We ran r²SCAN on Cr7Te8 (space group C2/m) and found that its Fermi-level DOS including spin-orbit effects is 0.33 per eV per atom. When In₆Te₇ (space group P2₁/m, monoclinic) is calculated with r2SCAN+rVV10, the Fermi-level DOS including spin-orbit effects is 0.04 per eV per atom. When GeIrMg (space group P4/nmm, tetragonal) is calculated with r²SCAN, the Fermi-level DOS including spin-orbit effects is 0.43 per eV per atom. We ran r²SCAN on AuZnGa4 (space group P222) and found that its Fermi-level DOS including spin-orbit effects is 0.31 per eV per atom. We ran r²SCAN on AsCuHNp (space group P4/nmm, tetragonal) and found that its Fermi-level DOS including spin-orbit effects is 0.11 per eV per atom. When Ru2SnSi (space group P4/mmm) is calculated with r²SCAN, the Fermi-level DOS including spin-orbit effects is 0.28 per eV per atom. We ran r2SCAN+rVV10 on AsBa₂Sb₂Sc₂ (space group I4/mmm, tetragonal) and found that its Fermi-level DOS including spin-orbit effects is 0.84 per eV per atom. We ran r²SCAN on Mn₃Nb₂Ta (space group P4/mmm, tetragonal) and found that its Fermi-level DOS including spin-orbit effects is 0.27 per eV per atom and its cohesive energy E_c including the spin-orbit interaction is 5.02 eV/atom. We ran r²SCAN on Ca₂Pt₂Zn (space group C2/c, monoclinic) and found that its Fermi-level DOS including spin-orbit effects is 0.33 per eV per atom and its cohesive energy E_c including the spin-orbit interaction is 4.10 eV/atom. When TiV₈W₃ (space group P3m1, trigonal) is calculated with r²SCAN, the Fermi-level DOS including spin-orbit effects is 0.54 per eV per atom and the cohesive energy E_c including the spin-orbit interaction is 5.41 eV/atom. When Au₄Mn₂Zn₃ (space group C2/m, monoclinic) is calculated with r²SCAN, the Fermi-level DOS including spin-orbit effects is 0.38 per eV per atom. When GeLa₆Te₅ (space group C2/m, monoclinic) is calculated with r2SCAN+rVV10, the Fermi-level DOS including spin-orbit effects is 0.52 per eV per atom. When Ca₃Ga₂Ir (space group Pnma, orthorhombic) is calculated with r²SCAN, the Fermi-level DOS including spin-orbit effects is 0.63 per eV per atom. We ran r²SCAN on AlAuPd (space group P-1, triclinic) and found that its Fermi-level DOS including spin-orbit effects is 0.27 per eV per atom. We ran r²SCAN on Ag₅Au₄Zn₄ (space group I4/m, tetragonal) and found that its Fermi-level DOS including spin-orbit effects is 0.25 per eV per atom. We ran r²SCAN on W8Cr (space group I4/mmm) and found that its Fermi-level DOS including spin-orbit effects is 0.36 per eV per atom and its cohesive energy E_c including the spin-orbit interaction is 7.07 eV/atom.